Calculated properties

| compound | space group | experimental value | functional | calculated E$_{gap}$ [eV] |
|---|---|---|---|---|
| 3C-silicon carbide | F$\bar{4}$3m | band gap 2.4 eV (beta) | vdW-DF-C09 | 1.31 |